DFT results

* amorphous InGaZnO4 of low density (5.24 g/cm³), O atom (bonded to 2 In and 2 Ga; 2.88 Å from the defect) at an O vacancy (charge 0; the missing O was bonded to 2 In and 2 Zn; nearest metals In at 1.5 Å, Zn at 2.3 Å, In at 2.3 Å, Zn at 3.3 Å and Ga at 3.4 Å): r²SCAN (remark: such values missed their lab check; a learned potential made the glass) ¹⁷O quadrupolar coupling constant C_Q 2.90 MHz, quadrupole asymmetry parameter η 0.89
* (101) surface of α-cristobalite SiO2 with 4.9 fluorine atoms per square nanometer, etch step (*O)3SiF + HF(g) → (*O)2SiF2 + *OH (HF breaking the Si-O back bond), A_cell = 1.63 nm²: transition-state theory on RPBE//r2SCAN+rVV10 (remark: r2SCAN+rVV10 missed its lab check on barriers) log10 of the forward rate per vacant site (s⁻¹) from the gas at a reactant partial pressure of 1 Torr and 25 °C -18.9, log10 of the forward rate per vacant site (s⁻¹) from the gas at a reactant partial pressure of 1 Torr and 250 °C -9.7, log10 of the forward rate per vacant site (s⁻¹) from the gas at a reactant partial pressure of 1 Torr and 600 °C -4.8